Computed values

Task: estimate the HSE06 result for a hydrogen–nitrogen defect pair (H_i–N_O) in monoclinic HfO2 (O site with 3 Hf ligands, mean bond length 2.08 Å, net spin moment 1 μB when the charge is +3 and 0 μB when it is +2, metastable geometry at charge +2) (remark: one charge is never the lowest (negative U); it has rearranged away from the named sites; the pair isn't bound at some charges; such energies were too low in their lab check).
Answer: vertical photoluminescence energy for electron capture at charge +3 2.46 eV and vertical absorption energy for exciting an electron from the defect at charge +2 to the conduction band 5.50 eV

Q: What does transition-state theory on optB88-vdW//r2SCAN+rVV10 give for the reaction HfCp2Cl2 → Hf(C5H5)2Cl* + Cl* (HfCp2Cl2 = dichlorobis(cyclopentadienyl)hafnium) at a full inhibitor layer of acetic acid (bound by AcOH → C2H3O2* + ½ H2; 7.6 per nm²) on pristine Ru(0001) (supercell area 1.57 nm², p_gas = 10 Pa) (remark: not checked against measurements; a surface atom is drawn up, over an unknown barrier; an inhibitor lifts off the surface, over an unknown barrier; from a constrained structure, not a true saddle; includes a rearrangement of the surface; the inhibitors move aside, over an unknown barrier; with estimated vibrations)?
A: The lg(k/s⁻¹) for the reaction starting from the adsorbed state, 250 °C is -23.5.

Task: estimate the a mean-field microkinetic model on r2SCAN+rVV10//rev-vdW-DF2 (worse than guessing on published processes) result for thermal atomic layer deposition of IrAl from Ir(CH2CHCH2)3, followed by AlCl3 and then H2, on the mixed Al/Ir-terminated IrAl(110) surface (doses: 10 Pa for 2 s then 100 Pa for 10 s then 100 Pa for 10 s, with 5 s purges) (remark: this model missed its lab check; the model has no sink for the precursor's carbon, so any that stays limits growth; no growth of IrAl, with solid C favoured; that may be false, as this functional puts deposition too far uphill).
Answer: net growth per cycle (GPC) of Al at 100 °C 0.00 atoms/nm² and net growth per cycle (GPC) of Ir at 100 °C 0.00 atoms/nm²

Q: What does r2SCAN with semicore states give for an O atom (bonded to 2 Ga and 1 Zn at 1.85 to 1.93 Å) in InGaZnO4 (amorphous, low density, 5.53 g/cm³) (non-defective cell, melt-quench realization 2) (remark: such values missed their lab check; a learned potential made the glass)?
A: The C_Q (e²qQ/h) of ¹⁷O is 5.06 MHz.

Task: estimate the r2SCAN result for brittle cleavage parallel to the (10-10) crystallographic plane of Al2O3 (R-3c) (corundum structure, cleaved between layers 1.15 Å apart, both surfaces O-terminated).
Answer: normal traction T_n at rigid opening δ = 1.05 Å 39.8 GPa, normal traction T_n at rigid opening δ = 1.4 Å 26.3 GPa, normal traction T_n at rigid opening δ = 1.9 Å 13.4 GPa, normal traction T_n at rigid opening δ = 2.6 Å 5.02 GPa and normal traction T_n at rigid opening δ = 3.6 Å 1.22 GPa

Task: estimate the r2SCAN result for an O atom (bonded to 3 In and 1 Ga at 1.93 to 2.30 Å) in amorphous indium gallium oxide with an atomic In:Ga ratio of 3:1 (non-defective cell, melt-quench realization 1) (remark: such values missed their lab check; a learned potential made the glass).
Answer: C_Q (e²qQ/h) of ¹⁷O 2.58 MHz and quadrupole asymmetry parameter η 0.49

Q: What does TASK on r2SCAN geometries give for heavily B-doped Si3Ge (P-4m2) with 6.25% substitution on the Ge sublattice (7.5×10²⁰ cm⁻³) (atomically ordered alloy, neutral dopants on a regular lattice, r2SCAN cell of the dopant-free crystal, SOC off) (remark: not checked against measurements)?
A: The cell volume times rms matrix element of the dopant potential between valence states separated by 0.57 Å⁻¹ and lying 0.32 eV from the band edge is 39 eV Å³.

Q: What does r2SCAN+rVV10//rev-vdW-DF2 give for CCHCHC(O)CHC* → CCHCHCCHC* + O* on Rh(111) (remark: not checked against measurements; the slab's lower magnetic state isn't used)?
A: The reaction energy for separately adsorbed reactants and products is -0.38 eV.